Calculated properties

[ωB97M-V/C-PCM//B3LYP-D4 with no outer waters and a literature proton hydration energy] the aqueous equilibrium [In(C2HO4)(H2O)5]²⁺ ⇌ [In(C2O4)(H2O)4]⁺ + H2O + H⁺, ligand, in any protonation state: oxalate (remark: the same calculation in ωB97M-V/SMD missed its lab check): pKa value at 25 °C = -9.2
[DLPNO-CCSD(T)/CBS//B3LYP-D4 plus ωB97M-V/SMD solvation with no outer waters and a literature proton hydration energy] formation of the [TiO(C₂H₄NO₂)₂(OH)]⁻ anion by H⁺ release from aqueous [Ti(C₂H₄NO₂)₂(OH)₂], ligand, in any protonation state: glycinate (remark: the same calculation in ωB97M-V/SMD missed its lab check; the method's mean absolute error on like measurements is 4.4 log units): pKa value at 25 °C = 2.6
[ωB97M-V/SMD//B3LYP-D4 with 12 explicit outer waters] aqueous H⁺ dissociation ([Ba(C₆H₆O₇)(H₂O)₈] = [Ba(C₆H₅O₇)(H₂O)₅]⁻ + 3 H₂O + H⁺), ligand, in any protonation state: citrate (remark: this method missed its lab check; the method's mean absolute error on like measurements is 1.6 log units): pKa value at 25 °C = 5.3, standard molar Gibbs energy of reaction at 25 °C = 30.0 kJ mol⁻¹
[r2SCAN-D4/SMD//B3LYP-D4 with no outer waters and a literature proton hydration energy] acid–base equilibrium [Cr(C₆H₅O₂)(H₂O)₄]²⁺ ⇌ H⁺ + [Cr(C₆H₄O₂)(H₂O)₄]⁺ in aqueous medium, ligand, in any protonation state: catecholate (remark: the same calculation in ωB97M-V/SMD missed its lab check; the method's mean absolute error on like measurements is 4.0 log units): pKa value at 25 °C = -7.0